Computed values

Task: estimate the HISS result for a 2D form of Ge₆SnSe₈ [#148] (1-layer).
Answer: EA 4.66 eV

Task: estimate the HSE result for the (001) facet of Pd₈AuIn₂ [#71] (12.0 Å thick layer).
Answer: electron work function 4.69 eV

Task: estimate the GGA-PBEsol result for an Au_Cd center (site 2 of 3) in Cd₅HgO₆ [#12] (1 out of 15).
Answer: substitution energy 2.72 eV

Q: What does GGA-PBEsol give for InAl₃N₂As₂ [#156]?
A: The mean atomic volume is 17.4 Å3/atom.

Task: estimate the MVS result for V2NbGa2 [P4/mbm].
Answer: electronic DOS in a window of about ±0.4 eV centered on the Fermi energy 0.528 states/eV per atom

Q: What does BEEF-vdW give for Nb₂Co₇ [#12]?
A: The electronic DOS in a window of about ±0.2 eV centered on the Fermi energy is 1.423 states/eV per atom, the spin polarization near EF is -52.72 % and the largest on-site spin moment is 1.052 μB.

Task: estimate the HISS+SOC result for a (100) film of SrIn2Bi (about 10 Å thick (on the ordered crystal's own axes), with Al for the outermost In).
Answer: electronic DOS in a window of about ±0.2 eV centered on the Fermi energy 0.427 states/eV per atom

Q: What does MACE-MPA-0 (machine-learned potential) give for a V_O[0] center (6-fold site) in Li₂MgTiO₄ [#119] (vs. pure elements, 40 atoms/cell)?
A: The E_form is 5.43 eV.